Simulation summary

Calculations on IrIn3 (space group Pnma) (r2SCAN structure, axes c < a < b) with PBEsol yield an areal ballistic conductance for transport normal to the (111) plane of 0.359 ×10¹⁵ S/m².